Calculated properties

Calculations on the reaction Sn* + 4 F* + 2 CO(g) → Sn vacancy + SnF4(CO)2(g) at a top Sn atom (originally bonded to 5 O and 1 F) on rutile-structured SnO₂(110) after surface fluorination to 9.3 F/nm² (surface unit cell of 1.29 nm²) with rev-vdW-DF2//r2SCAN+rVV10 (remark: not checked against measurements; sensitive to the slab's thickness) yield a total reaction energy per atom removed of 4.25 eV.